Simulation summary

When Mn2PtNi5 (space group Pmmm) (+2% uniaxial strain along [100], other dimensions held) is calculated with PET-OMat-S (machine-learned potential), the energy relative to the unstrained cell is 3.561 meV/atom and the uniaxial stress, positive in tension is 4.718 GPa.
When orthorhombic magnesium cadmium tin oxide (MgCd$_{2}$SnO$_{4}$) (space group No. 38) (+1% uniaxial strain parallel to [010]) is calculated with HSE06@PBE, the computed smallest direct gap is 1.208 eV.
We ran PBE+D3(BJ) on monoclinic NbMo$_{3}$S$_{4}$Se$_{4}$ (space group No. 6) and found that its volume is 19 Å³ per atom.
When rhombohedral hafnium titanium nitride (Hf$_{3}$Ti$_{4}$N$_{7}$) (space group No. 166) ((0001) in-plane biaxial strain of +1.6%) is calculated with PBE, the volume is 11 Å³ per atom.